With transition-state theory on ωB97M-V//r²SCAN+rVV10 with a CCSD(T) cluster correction, we obtain for the reaction SiH4(g) + H* → SiH3* + H2(g) (exchange with a surface group; the molecule's Si atom gives one of its own H atoms to the leaving group, and takes the surface's) at a surface Si atom on strained Si(001)-2x1:H (+3.0% in-plane, negative for compression) (2.51 nm² cell) (remark: not checked against measurements) a log10(rate/s⁻¹) per free site from the gas at 1 Torr, 400 °C of -12.2, a log10(rate/s⁻¹) per free site from the gas at 1 Torr, 600 °C of -8.3, a log10(rate/s⁻¹) per free site from the gas at 1 Torr, 800 °C of -5.7, a log10(rate/s⁻¹) per free site from the gas at 1 Torr, 1000 °C of -4.0, a log10[k(400 °C)/s⁻¹], starting from the adsorbed state of -5.3 and a log10[k(600 °C)/s⁻¹], starting from the adsorbed state of -1.1. With transition-state theory on HSE06-D3(BJ)//r²SCAN+rVV10 with a CCSD(T) cluster correction, we obtain for the etch step (*O)3ZrF + HF(g) → (*O)2ZrF2···*OH (HF adding across the Zr-O back bond; Zr in place of the reacting Si atom) on α-cristobalite SiO2(101) with 4.9 single silanols per nm² (1.63 nm² cell) (remark: r2SCAN+rVV10 missed its lab check on barriers; a lower path may exist) a log10(r/s⁻¹) for barrier crossing per vacant site from the gas at 1 Torr and 600 °C of 4.4.